[DFT-r2SCAN] Fe2O5Sr3 (space group Immm, no. 71): calculated band gap Eg = 0.0 eV
[PET-MAD-S 1.6 (machine-learned potential)] B2 PbSe (remark: doubtful: it includes the strain energy of another functional's geometry): heat of formation = -0.4 eV/atom; vs expt.: PbSe (cubic, Fm-3m): formation enthalpy = -103 kJ/mol
[DFT-PBEsol] CoSe (space group P6_3/mmc, no. 194), under an applied pressure of 2 GPa: unit cell dimension a = 3.536 Å, lattice constant c = 5.084 Å, mass per unit volume = 8.320 g/cm³, mean nearest-neighbor separation = 2.405 Å, shortest Se–X distance (X in the first shell) = 2.405 Å, longest center-to-vertex distance in the Se coordination polyhedron = 2.405 Å; vs expt.: CoSe (NiAs type, P63/mmc) at ambient pressure: a = 3.621, c = 5.289 Å; CoSe (hexagonal, P63/mmc) at ambient pressure: density = 7.65 g/cm³ (298 K)
[DFT (LDA)] Al3As5In3P (space group Cm, no. 8), uniaxially strained by -3% along [001]: direction-averaged hole mass mh (harmonic mean) = 0.124 m_0
[optB86b-vdW] MoS6VW, 2D sheet: calculated band gap Eg = 0.0 eV
[revPBE] Zn2PI (space group R3m): electron band mass = 0.18 m_0
[DFT-PBE] GaK3Se3 (space group P2_1/c, no. 14), (010) biaxial strain, ε = -4.5%: electron band mass = 0.30 m_0
[DFT (LDA)] Ruddlesden-Popper MoO4Sr2: volume = 14 A^3/atom